reaction MoCp2Cl2* + AlH2* → MoCp2Cl* + AlH2Cl* on Mo(110) by optB88-vdW//rev-vdW-DF2 (remark: this method puts whole depositions too far uphill) => surface reaction energy ΔE, each adsorbate in its own cell -2.91 eV
Ru(0001) with 1.0 O per nm² on its terrace, etch step *Ru + *O → RuO(g) (the Ru is an adatom, and takes O from the terrace), 1.01 nm² cell by r2SCAN+rVV10 (remark: not checked against measurements; its electronic state is in doubt) => energy of reaction forming the adsorbed product, lowest-energy structure found 0.18 eV
amorphous SiO2 with 4.1 OH per nm², reaction [C2H3O2]* + Ru(C6H6)(chd) → [C2H3O2]Ru(C6H6)* + chd (Ru(C6H6)(chd) = (benzene)(1,3-cyclohexadiene)ruthenium) at a full inhibitor layer of acetic acid (bound by AcOH + OH* → C2H3O2* + H2O; 3.4 per nm²), less one molecule per cell,, 1.45 nm² cell by rev-vdW-DF2//r2SCAN+rVV10 (remark: not checked against measurements; one patch of a glass that a learned potential made; other bonds change too; the slab has a lower form) => overall energy change of reaction from isolated reactants to isolated products 0.37 eV
reaction ScCl$_{3}$* + H* → ScCl$_{2}$* + HCl* on the Al/Sc-terminated Al$_{3}$Sc(111) surface by rev-vdW-DF2 (remark: this method puts whole depositions too far uphill) => surface reaction energy ΔE, each adsorbate in its own cell 2.46 eV